Computed values

Crystal & Symmetry & Case & Method & Remark & Result \\
\hline
NbW$_3$ & Immm, #71 & - & r²SCAN & - & N(E) within ~0.2 eV of E$_F$ 0.374 states/eV per atom; avg. Fermi velocity v$_F$ 8.008 10⁵ m/s \\
TiW$_2$ & P$\bar{3}$m1, #164 & - & r²SCAN+rVV10 & - & N(E) within ~0.2 eV of E$_F$ 0.995 states/eV per atom; avg. Fermi velocity v$_F$ 3.744 10⁵ m/s; polarization-averaged intraband plasma energy 5.903 eV; in-plane Drude plasma frequency 5.979 eV; ω$_p$ ∥ c 5.749 eV; direction-averaged resistivity scaling figure of merit (ρ$_{0λ}$) 6.991 10⁻¹⁶ Ω m² \\
ZrCuAg & P4/nmm, #129 & - & LDA & - & N(E) within ~0.2 eV of E$_F$ 0.488 states/eV per atom \\
Sc2C & P-3m1 & -0.5% biaxial strain in the (0001) plane & LDA & - & N(E) within ~0.2 eV of E$_F$ 0.936 states/eV per atom; avg. Fermi velocity v$_F$ 2.065 10⁵ m/s \\
In$_2$Ga$_3$As$_3$Bi$_2$ & R3m, #160 & in the unit cell of In$_2$Ga$_3$As$_3$Sb$_2$ & PBEsol & - & N(E) within ~0.2 eV of E$_F$ 0.107 states/eV per atom \\
MgMo$_4$AlC$_2$ & P$\bar{6}$m2, #187 & - & SOGGA & - & N(E) within ~0.2 eV of E$_F$ 0.549 states/eV per atom \\
ScZrRuPt & F-43m & +2% biaxial strain in the (001) plane & BLYP & - & N(E) within ~0.2 eV of E$_F$ 0.690 states/eV per atom; avg. Fermi velocity v$_F$ 4.537 10⁵ m/s; mean biaxial stress (tension positive) 1.448 GPa \\
LaCo$_2$GeSi & I4mm, #107 & - & r²SCAN & - & N(E) within ~0.2 eV of E$_F$ 0.640 states/eV per atom; polarization-averaged intraband plasma energy 3.870 eV; in-plane Drude plasma frequency 3.055 eV; ω$_p$ ∥ c 5.123 eV; direction-averaged resistivity scaling figure of merit (ρ$_{0λ}$) 14.90 10⁻¹⁶ Ω m²; ab-plane ρ × λ 21.40 10⁻¹⁶ Ω m² \\
InGeS & P4/nmm, #129 & in the unit cell of YGeS & rev-vdW-DF2+U+SOC & - & N(E) within ~0.2 eV of E$_F$ 0.365 states/eV per atom \\
WNi$_2$Au & P4/mmm, #123 & in the unit cell of WNi$_2$Cu & r²SCAN-L & - & N(E) within ~0.2 eV of E$_F$ 0.530 states/eV per atom; avg. Fermi velocity v$_F$ 4.734 10⁵ m/s \\
Pb$_2$ZrNbO$_6$ & R3m, #160 & - & r²SCAN & - & N(E) within ~0.2 eV of E$_F$ 0.401 states/eV per atom \\
Pd$_2$Ga$_2$Al & P$\bar{3}$m1, #164 & - & GAM & - & N(E) within ~0.2 eV of E$_F$ 0.266 states/eV per atom \\
Cu$_3$Ni & Pm$\bar{3}$m, #221 & in the unit cell of Cu$_3$Al & PBEsol & - & N(E) within ~0.2 eV of E$_F$ 0.626 states/eV per atom; avg. Fermi velocity v$_F$ 3.822 10⁵ m/s; largest on-site spin moment 0.000 μ_B \\
A15 vanadium-gallium & - & - & vdW-DF3-opt1 & - & N(E) within ~0.2 eV of E$_F$ 1.816 states/eV per atom \\
V$_2$Co$_3$Al & P4/mmm, #123 & - & WC & - & N(E) within ~0.2 eV of E$_F$ 0.777 states/eV per atom; spin polarisation of the electronic states near the Fermi level 67.22 %; largest on-site spin moment 1.287 μ_B \\
LaPt$_3$Ga$_4$ & P4/mmm, #123 & - & HSE06 & - & N(E) within ~0.2 eV of E$_F$ 0.465 states/eV per atom \\
TaW$_3$ & Immm, #71 & +2% (001) biaxial strain, out-of-plane dimension fixed & r²SCAN & - & N(E) within ~0.2 eV of E$_F$ 0.360 states/eV per atom; avg. Fermi velocity v$_F$ 7.533 10⁵ m/s; E$_{strain}$ 25.71 meV per atom; mean biaxial stress (tension positive) 11.97 GPa \\
Mg$_3$Ca & Fm$\bar{3}$m, #225 & - & PBEsol & doubtful: the k-mesh, or the interpolation on it, may be too coarse & N(E) within ~0.2 eV of E$_F$ 0.594 states/eV per atom; avg. Fermi velocity v$_F$ 6.227 10⁵ m/s \\
MgCuZn & Pm & - & r²SCAN & - & N(E) within ~0.2 eV of E$_F$ 0.221 states/eV per atom \\
Sc$_2$NiGa$_3$ & P3m1, #156 & - & r²SCAN & - & N(E) within ~0.2 eV of E$_F$ 0.543 states/eV per atom \\
CaYIr$_2$Ga & Imm2, #44 & sheared by +4.5% between the [001] and [100] axes & HSE06 & - & N(E) within ~0.2 eV of E$_F$ 0.426 states/eV per atom; E$_{strain}$ 5.922 meV per atom; shear stress 2.081 GPa \\
InAl$_5$ & P4/mmm, #123 & - & LAK & - & N(E) within ~0.2 eV of E$_F$ 0.390 states/eV per atom \\
Au$_2$CdSnTe$_4$ & I$\bar{4}$2m, #121 & - & HSE06 & - & N(E) within ~0.2 eV of E$_F$ 0.020 states/eV per atom \\
rhombohedral trinickel carbide & - & - & PBEsol & - & N(E) within ~0.2 eV of E$_F$ 0.655 states/eV per atom \\
ScPd$_2$Sb & I4/mmm, #139 & - & r²SCAN+SOC & - & N(E) within ~0.2 eV of E$_F$ 0.197 states/eV per atom; avg. Fermi velocity v$_F$ 3.440 10⁵ m/s \\
WV$_3$C$_4$ & Pmm2, #25 & - & LDA & - & N(E) within ~0.2 eV of E$_F$ 0.899 states/eV per atom \\
V$_4$NiPd & Cmmm, #65 & (001) biaxial strain, ε = -3% & WC & - & N(E) within ~0.2 eV of E$_F$ 1.034 states/eV per atom \\
Ag$_6$Si & C2/m, #12 & - & r²SCAN & - & N(E) within ~0.2 eV of E$_F$ 0.242 states/eV per atom \\
Zr$_2$PdSi$_2$ & P4/mbm, #127 & - & LDA & - & N(E) within ~0.2 eV of E$_F$ 0.415 states/eV per atom \\
Cu$_7$Ag & Fm$\bar{3}$m, #225 & - & LDA & - & N(E) within ~0.2 eV of E$_F$ 0.316 states/eV per atom \\
NbPdGe & P$\bar{6}$m2, #187 & in the unit cell of HfPdGe & r²SCAN & - & N(E) within ~0.2 eV of E$_F$ 0.722 states/eV per atom; avg. Fermi velocity v$_F$ 2.905 10⁵ m/s; polarization-averaged intraband plasma energy 3.651 eV; in-plane Drude plasma frequency 3.418 eV; ω$_p$ ∥ c 4.076 eV; direction-averaged resistivity scaling figure of merit (ρ$_{0λ}$) 13.11 10⁻¹⁶ Ω m² \\
CaPdGa$_2$Sn & I4mm, #107 & in the unit cell of CaPdGa$_2$Ge & PBEsol & - & N(E) within ~0.2 eV of E$_F$ 0.330 states/eV per atom \\